Calculated properties

Task: estimate the rev-vdW-DF2 result for Al(CH3)2Cl2 on the Al-terminated (10-11) surface of Ni2Al3.
Answer: shortest bond from adsorbate Cl to surface Al 2.41 Å, longest Al-C bond length within the adsorbate 1.96 Å and Al-Cl bond length within the adsorbate 2.33 Å

Q: What does rev-vdW-DF2 give for TaCl5/Al-terminated Al3Ta(110) with an Cl precoverage of 7.2 nm⁻² (supercell area of 1.4 nm²) (remark: the surface itself rearranges; the layer rearranges into a lower form than its reference; may include a further rebuilding of the surface)?
A: The shortest bond from adsorbate Cl to surface Al is 2.49 Å and the longest Ta-Cl bond length within the adsorbate is 2.47 Å.